Calculated properties

Within DFT (PBEsol), HfO2 in the orthorhombic Pbcn structure with 6.25% Y and 6.25% Nb substitution on the cation sublattice (epitaxially strained to the (001) plane of the polar phase at 0% biaxial strain, in its own lowest-energy orientation, single Hf28Y2Nb2O64 SQS) (remark: not checked against measurements) is found to have a total energy relative to the ferroelectric orthorhombic (Pca2_1) film of 74.9 meV per formula unit.

Within DFT-LDA, Sr-doped polar orthorhombic Hf0.5Zr0.5O2 (Pca2₁) with Sr on 3.12% of cation sites and charge-compensating vacancies on 1.56% of O sites (epitaxially strained to the (111) plane of the polar phase at +2% biaxial strain, in its own lowest-energy orientation, single Zr16Hf15SrO63 SQS) (remark: not checked against measurements) is found to have a total energy relative to the ferroelectric orthorhombic (Pca2_1) film of 0.0 meV per formula unit.

the tetragonal polymorph of ZrO2 (P42/nmc) with titanium replacing 12.5% of the host cations (epitaxially strained to the (111) plane of the polar phase at +2% biaxial strain, in its own lowest-energy orientation, single Zr28Ti4O64 SQS) was studied in HSE06 on r2SCAN+rVV10 geometries (remark: the same calculation in r2SCAN+rVV10 missed its lab check; the polar phase is strongly distorted; the tetragonal cell is distorted, and is tetragonal only on average), where its total energy relative to the ferroelectric orthorhombic (Pca2_1) film equals 1.0 meV per formula unit.

Within DFT (PBEsol), Sc-doped polar orthorhombic Hf0.5Zr0.5O2 (Pca2₁) with Sc on 12.5% of cation sites and charge-compensating vacancies on 3.12% of O sites (epitaxially strained to the (001) plane of the polar phase at -2% biaxial strain, in its own lowest-energy orientation, single Hf14Zr14Sc4O62 SQS) (remark: not checked against measurements; the polar phase is strongly distorted) is found to have a total energy relative to the ferroelectric orthorhombic (Pca2_1) film of -22.7 meV per formula unit.

charge-compensated Sc-doped tetragonal HfO2 (P42/nmc) with Sc on 6.25% of cation sites and vacancies on 1.56% of O sites (epitaxially strained to the (111) plane of the polar phase at +2% biaxial strain, in its own lowest-energy orientation, single Hf30Sc2O63 SQS) was studied in DFT-LDA (remark: the same calculation in r2SCAN+rVV10 missed its lab check; the tetragonal cell is distorted, and is tetragonal only on average), where its total energy relative to the ferroelectric orthorhombic (Pca2_1) film equals 20.4 meV per formula unit.

antipolar orthorhombic (Pbca) ZrO2 with Ga on 6.25% of the cation sites and compensating vacancies on 1.56% of the O sites (clamped to the polar phase's (001) plane at -1% biaxial strain, in its own lowest orientation, one quasi-random Zr30Ga2O63 cell) was studied in HSE06 on r2SCAN+rVV10 geometries (remark: not checked against measurements), where its total energy relative to the ferroelectric orthorhombic (Pca2_1) film equals 4.8 meV per formula unit.

Within DFT-LDA, substoichiometric antipolar Pbca Hf0.5Zr0.5O2 missing 1.56% of its oxygen atoms, with the vacancies uncompensated (epitaxially strained to the (001) plane of the polar phase at 0% biaxial strain, in its own lowest-energy orientation, single Hf16Zr16O63 SQS) (remark: not checked against measurements) is found to have a total energy relative to the ferroelectric orthorhombic (Pca2_1) film of -17.5 meV per formula unit.

tetragonal (P42/nmc) ZrO2 with Sr on 6.25% of the cation sites and compensating vacancies on 3.12% of the O sites (clamped to the polar phase's (001) plane at -2% biaxial strain, in its own lowest orientation, one quasi-random Zr30Sr2O62 cell) was studied in r2SCAN+rVV10 (remark: this method missed its lab check), where its total energy relative to the ferroelectric orthorhombic (Pca2_1) film equals -14.8 meV per formula unit.

Within r2SCAN+rVV10, undoped tetragonal ZrO2 (P42/nmc) with charge-uncompensated vacancies on 1.56% of O sites (Zr32O63 cell, energetically most favorable orientation of this phase when held to the polar phase's (001) plane at +2% equibiaxial strain) (remark: this method missed its lab check; the tetragonal cell is distorted, and is tetragonal only on average) is found to have a total energy relative to the ferroelectric orthorhombic (Pca2_1) film of -12.7 meV per formula unit.

polar orthorhombic (Pca21) HfO2 with Ba on 6.25% of the cation sites and compensating vacancies on 3.12% of the O sites (clamped to the polar phase's (111) plane at +2% biaxial strain, in its own lowest orientation, one quasi-random Hf30Ba2O62 cell) was studied in HSE06 on r2SCAN+rVV10 geometries (remark: not checked against measurements), where its total energy relative to the ferroelectric orthorhombic (Pca2_1) film equals 0.0 meV per formula unit.

antipolar orthorhombic (Pbca) Hf0.5Zr0.5O2 with Mg on 6.25% of the cation sites and compensating vacancies on 3.12% of the O sites (clamped to the polar phase's (001) plane at 0% biaxial strain, in its own lowest orientation, one quasi-random Hf15Zr15Mg2O62 cell) was studied in r2SCAN meta-GGA (remark: not checked against measurements), where its total energy relative to the ferroelectric orthorhombic (Pca2_1) film equals -7.5 meV per formula unit.

Within r2SCAN meta-GGA, antipolar orthorhombic (Pbca) Hf0.5Zr0.5O2 with Er on 6.25% of the cation sites and compensating vacancies on 1.56% of the O sites (clamped to the polar phase's (001) plane at -2% biaxial strain, in its own lowest orientation, one quasi-random Hf15Zr15Er2O63 cell) (remark: not checked against measurements) is found to have a total energy relative to the ferroelectric orthorhombic (Pca2_1) film of -39.2 meV per formula unit.

charge-compensated Gd-doped tetragonal HfO2 (P42/nmc) with Gd on 6.25% of cation sites and vacancies on 1.56% of O sites (epitaxially strained to the (111) plane of the polar phase at +3% biaxial strain, in its own lowest-energy orientation, single Hf30Gd2O63 SQS) was studied in r2SCAN+rVV10 (remark: this method missed its lab check; the tetragonal cell is distorted, and is tetragonal only on average), where its total energy relative to the ferroelectric orthorhombic (Pca2_1) film equals -7.2 meV per formula unit.

tetragonal (P42/nmc) ZrO2 with uncompensated vacancies on 3.12% of the O sites (clamped to the polar phase's (111) plane at -2% biaxial strain, in its own lowest orientation, Zr32O62 cell) was studied in HSE06 on r2SCAN+rVV10 geometries (remark: the same calculation in r2SCAN+rVV10 missed its lab check), where its total energy relative to the ferroelectric orthorhombic (Pca2_1) film equals 2.5 meV per formula unit.

charge-compensated Y-doped tetragonal ZrO2 (P42/nmc) with Y on 12.5% of cation sites and vacancies on 3.12% of O sites (epitaxially strained to the (001) plane of the polar phase at 0% biaxial strain, in its own lowest-energy orientation, single Zr28Y4O62 SQS) was studied in r2SCAN+rVV10 (remark: this method missed its lab check; a more distorted form of the stress-free polar phase is lower; the tetragonal cell is distorted, and is tetragonal only on average), where its total energy relative to the ferroelectric orthorhombic (Pca2_1) film equals -26.9 meV per formula unit.

La-doped monoclinic HfO2 (P21/c) with La on 6.25% of cation sites and charge-compensating vacancies on 1.56% of O sites (epitaxially strained to the (111) plane of the polar phase at +1% biaxial strain, in its own lowest-energy orientation, single Hf30La2O63 SQS) was studied in r2SCAN+rVV10 (remark: not checked against measurements), where its total energy relative to the ferroelectric orthorhombic (Pca2_1) film equals 32.4 meV per formula unit.

La-doped monoclinic ZrO2 (P21/c) with La on 6.25% of cation sites and charge-compensating vacancies on 1.56% of O sites (epitaxially strained to the (111) plane of the polar phase at 0% biaxial strain, in its own lowest-energy orientation, single Zr30La2O63 SQS) was studied in r2SCAN meta-GGA (remark: not checked against measurements; the monoclinic phase is strongly distorted), where its total energy relative to the ferroelectric orthorhombic (Pca2_1) film equals 60.3 meV per formula unit.

lanthanum and niobium co-doped HfO2, monoclinic P21/c polymorph, 6.25% and 6.25% of cation sites respectively (epitaxially strained to the (001) plane of the polar phase at -2% biaxial strain, in its own lowest-energy orientation, single Hf28La2Nb2O64 SQS) was studied in DFT-LDA (remark: not checked against measurements), where its total energy relative to the ferroelectric orthorhombic (Pca2_1) film equals -14.5 meV per formula unit.

Lu-doped monoclinic Hf0.5Zr0.5O2 (P21/c) with Lu on 6.25% of cation sites and charge-compensating vacancies on 1.56% of O sites (epitaxially strained to the (001) plane of the polar phase at +2% biaxial strain, in its own lowest-energy orientation, single Hf15Zr15Lu2O63 SQS) was studied in HSE06 on r2SCAN+rVV10 geometries (remark: not checked against measurements), where its total energy relative to the ferroelectric orthorhombic (Pca2_1) film equals -88.6 meV per formula unit.

Within DFT (PBEsol), Er-doped monoclinic HfO2 (P21/c) with Er on 6.25% of cation sites and charge-compensating vacancies on 1.56% of O sites (epitaxially strained to the (001) plane of the polar phase at 0% biaxial strain, in its own lowest-energy orientation, single Hf30Er2O63 SQS) (remark: not checked against measurements) is found to have a total energy relative to the ferroelectric orthorhombic (Pca2_1) film of -42.3 meV per formula unit.

Within r2SCAN+rVV10, the tetragonal polymorph of ZrO2 (P42/nmc) with tin replacing 6.25% of the host cations (epitaxially strained to the (001) plane of the polar phase at -2% biaxial strain, in its own lowest-energy orientation, single Zr30Sn2O64 SQS) (remark: this method missed its lab check) is found to have a total energy relative to the ferroelectric orthorhombic (Pca2_1) film of 19.9 meV per formula unit.

Within r2SCAN+rVV10, the polar Pca2₁ phase of ZrO2 doped with N on 3.12% of anion sites and compensated by vacancies on 1.56% of O sites (Zr32O61N2 cell, energetically most favorable orientation of this phase when held to the polar phase's (111) plane at -2% equibiaxial strain) (remark: not checked against measurements) is found to have a total energy relative to the ferroelectric orthorhombic (Pca2_1) film of 0.0 meV per formula unit.

Within HSE06 on r2SCAN+rVV10 geometries, antipolar o-ZrO2 (Pbca) (coherent with the (011) plane of the polar phase at -1% biaxial strain, in its own most stable orientation) (remark: not checked against measurements) is found to have a total energy relative to the ferroelectric orthorhombic (Pca2_1) film of -10.8 meV per formula unit.

Within DFT (PBEsol), antipolar orthorhombic (Pbca) HfO2 doped with 12.5 cat.% Gd, charge-compensated by oxygen vacancies on 3.12% of the O sites (epitaxially strained to the (111) plane of the polar phase at -2% biaxial strain, in its own lowest-energy orientation, single Hf28Gd4O62 SQS) (remark: not checked against measurements) is found to have a total energy relative to the ferroelectric orthorhombic (Pca2_1) film of 4.2 meV per formula unit.